Computed values

SiOCH model surface of methylated a-SiO2 (2.8 Si-CH3/nm², 1.4 OH/nm²), reaction CF3COOH → C2HO2F3(CH3)* (in which the surface's Si-C bond parts, with what it took from the surface in brackets), 1.45 nm² periodic slab, gas held at 10 Pa by transition-state theory on optB88-vdW//r²SCAN+rVV10 (remark: r2SCAN+rVV10 missed its lab check on sticking probabilities; one patch of a glass that a learned potential made; the slab may have a lower form; with estimated vibrations) => log10 of the site-normalized net reaction rate in s⁻¹ at 150 °C, with competing channels neglected -24.8, log10 of the site-normalized net reaction rate in s⁻¹ at 250 °C, with competing channels neglected -20.3, log10 of the site-normalized net reaction rate in s⁻¹ at 350 °C, with competing channels neglected -17.2, log10 of the site-normalized net reaction rate in s⁻¹ at 450 °C, with competing channels neglected -15.0
reduced-density amorphous InGaZnO4 (ρ = 5.53 g cm⁻³), Zn atom (bonded to 4 O; 3.82 Å from the defect) at interstitial H (charge +1; as a hydroxyl; nearest metals Ga at 2.3 Å, In at 2.8 Å, In at 2.9 Å, In at 3.2 Å and In at 3.3 Å) by r2SCAN meta-GGA (remark: such values missed their lab check; a learned potential made the glass; the sign means little, as η is near 1) => zinc-67 quadrupolar coupling C_Q 43.2 MHz, asymmetry ηQ of the quadrupole coupling tensor 0.98
gaseous CH2I2, name: diiodomethane by r²SCAN-D4//ωB97X-D3(BJ) (remark: not checked against measurements) => AIE (cation rearranges) 8.93 eV, EA (vertical) 0.37 eV, adiabatic electron affinity (AEA) with the anion as a loose complex of fragments 1.35 eV
LaScO3 in its perovskite form, single-domain P21/m film, (001) orientation, biaxial strain of +3%, a ≤ b in pseudocubic notation, fixed cell at 0 K by r²SCAN+rVV10 with PBEsol's Born charges and ε∞ (remark: not checked against measurements) => large-signal εr (E ⊥ film plane, ±1 MV/cm) 27.9, out-of-plane polarization change ΔP⊥ under an applied field of 1 MV/cm 2.38 μC cm⁻², electrostatic energy density stored at 1 MV/cm along the film normal 1.18 J/cm³